Calculated properties

Formula  Space group  System  Functional  Remark  Result  experimental value
WS3  Pbcn  -  rev-vdW-DF2  -  d_max from S to its first coordination shell 2.341 Å  -
cubic ZrCu₃S₄  No. 215  -  SCAN  -  density of electronic states g(E) within roughly 0.2 eV on either side of the Fermi level 1.028 states/eV per atom  -
tetragonal Y₄RuNi₃  No. 139  -1.5% biaxial strain in the (001) plane  GGA-PBEsol  -  density of electronic states g(E) within roughly 0.4 eV on either side of the Fermi level 0.591 states/eV per atom; elastic strain energy 4.487 meV/atom; mean in-plane normal stress in the tension-positive convention -2.543 GPa  -
AsTe2  R-3m  on the lattice of AsSe2  r²SCAN+D3(BJ)  -  calculated E_gap 0.00 eV  -
monoclinic FePt₂Pd₆  No. 12  -  PBEsol+DMFT  -  largest local d moment surviving at long times in the paramagnet 3.062 Bohr magnetons; max. instantaneous d moment 3.158 Bohr magnetons  -
tetragonal CeAu₂Si₂  No. 139  -  HSE  -  magnetic moment 0.21 μ_B/atom  -
tetragonal Cr₂Rh₅Pt  No. 139  -  PET-OMat-S (machine-learned potential)  -  polycrystalline shear modulus in the Voigt-Reuss-Hill approximation 142.4 GPa; E_VRH 350.2 GPa; second-order elastic constant C11 424.1 GPa; second-order elastic constant C12 73.47 GPa; second-order elastic constant C13 149.2 GPa; second-order elastic constant C33 350.1 GPa  -
tetragonal Mg₅PdIn₂  No. 139  -0.5% biaxial strain in the (001) plane  r²SCAN  doubtful  density of electronic states g(E) within roughly 0.2 eV on either side of the Fermi level 0.307 states/eV per atom  -
tetragonal Sr₂Rh₄CuSb₃  No. 115  -  r²SCAN  -  V/N 20.9 Å³ per atom  -
rhombohedral Ag₂CuAl₄  No. 160  -3% biaxial strain in the (0001) plane, other dimensions held  HSE  doubtful  density of electronic states g(E) within roughly 0.2 eV on either side of the Fermi level 0.239 states/eV per atom  -
monoclinic C₈H₄Cl₂O₂  No. 15  -  SevenNet-0+D3(BJ) (machine-learned potential)  -  formation energy per atom -0.16 eV/atom  -
orthorhombic PdNi₂CoIn₂  No. 65  on the lattice of PdNi2AgIn2  r²SCAN  -  mean nearest-neighbour (NN) spacing 2.627 Å; ⟨d_NN⟩ (Co site, 6-fold coordination) 2.678 Å  -
trigonal TiMo₃S₆Te₂  No. 156  +0.8% biaxial strain in the (0001) plane  BEEF-vdW  -  calculated E_gap 0.00 eV  -
Ag2Sb2MnSe6  C2/m  -  r²SCAN+rVV10  -  calculated E_gap 0.00 eV  -
Pb4Zn3Se7  R3m  -  PET-OMat-S (machine-learned potential)  -  formation energy per atom -0.47 eV/atom  -
Sn3S  Pmm2  +1% biaxial strain in the (001) plane  GGA-PBEsol  -  elastic strain energy 1.586 meV/atom; mean in-plane normal stress in the tension-positive convention 0.943 GPa  -
tetragonal Pt₃PdFe₄  No. 99  -  HSE  -  calculated E_gap 0.00 eV  -
tetragonal PdNiSn  No. 129  -  SevenNet-l3i5 (machine-learned potential)  doubtful: the cell is unstable against strain in DFT  second-order elastic constant C11 164.3 GPa; second-order elastic constant C12 122.2 GPa; second-order elastic constant C13 120.1 GPa; second-order elastic constant C33 213.5 GPa; second-order elastic constant C44 -27.22 GPa  -
tetragonal MgPd₅Sn  No. 123  -  GGA-PBEsol  -  density of electronic states g(E) within roughly 0.2 eV on either side of the Fermi level 0.614 states/eV per atom; polycrystalline shear modulus in the Voigt-Reuss-Hill approximation 46.42 GPa; E_VRH 125.7 GPa; second-order elastic constant C11 175.5 GPa; second-order elastic constant C12 116.0 GPa; second-order elastic constant C13 132.5 GPa  -
cubic HfPdAuAl  No. 216  -  HSE  -  formation energy per atom -0.75 eV/atom  -
Y6FeBi2  P-62m  -  optB86b-vdW+U+SOC  -  magnetic moment 0.05 μ_B/atom  -
trigonal V₄Mo₃Ru₂  No. 164  -  HSE  doubtful: it includes the strain energy of another functional's geometry  formation energy per atom -0.31 eV/atom  -
hexagonal LuAu₂  No. 191  +3.6% uniaxial strain along [0001]  r²SCAN+D4  -  density of electronic states g(E) within roughly 0.2 eV on either side of the Fermi level 0.536 states/eV per atom; mean Fermi speed 6.366 10⁵ m/s; axial stress under uniaxial loading (tensile positive) 3.284 GPa  -
orthorhombic silver metasilicate  No. 19  +0.75% biaxial strain in the (001) plane  r²SCAN  -  hole effective mass (harmonic mean over directions) 2.041 m_0; elastic strain energy 0.256 meV/atom; mean in-plane normal stress in the tension-positive convention 0.481 GPa  -
orthorhombic TiMoGe  No. 62  at 7.5 GPa  PET-OMAD-S (machine-learned potential)  -  V/N 14.9 Å³ per atom  -
tetragonal CuPbSeF  No. 129  -  HSE  -  calculated E_gap 1.74 eV  -
tetragonal Pd₂NiIn  No. 123  -  WC  -  V/N 14.9 Å³ per atom  -
tetragonal NbFeBC  No. 129  -  LDA+SOC  -  magnetic moment 0.34 μ_B/atom  -
rhombohedral Zn₂CrAl₃O₈  No. 166  -  revTPSS  -  largest single-site spin moment (m_max) 2.825 Bohr magnetons  -
tetragonal indium monobismuthide  No. 129  +2.4% biaxial strain in the (110) plane, other dimensions held  mBEEF  -  mean in-plane normal stress in the tension-positive convention 1.293 GPa  -
orthorhombic Zn₄SSe₃  No. 25  -  r²SCAN  -  V/N 21.9 Å³ per atom  -
monoclinic indium sesquioxide  No. 12  -1.5% biaxial strain in the (001) plane  GGA-PBEsol  -  electron effective mass m* 0.13 m_0  unstrained In2O3 (Ia-3): electron mass 0.3 m_e (density-of-states)